Rb4PtO4 (space group No. 87) | DFT (r2SCAN) | calculated Eg (with SOC) 0.00 eV
FePa4O10 (space group I4/m) | DFT (r2SCAN) | calculated Eg (with SOC) 0.00 eV
Ni2RuIr (space group No. 119) | DFT (r2SCAN) | calculated Eg (with SOC) 0.00 eV
Mg3In2Bi (space group No. 123) | DFT (r2SCAN) | calculated Eg (with SOC) 0.00 eV
Y2Cu3Au (space group No. 69) | DFT (r2SCAN) | calculated Eg (with SOC) 0.00 eV
PtSc4Se2S (space group P2/m) | DFT (r2SCAN) | calculated Eg (with SOC) 0.00 eV
Ca3PdSb3 (space group C2/m) | hybrid DFT (HSE06) | calculated Eg (with SOC) 0.00 eV
TiNbPt2 (space group No. 123) | DFT (r2SCAN) | calculated Eg (with SOC) 0.00 eV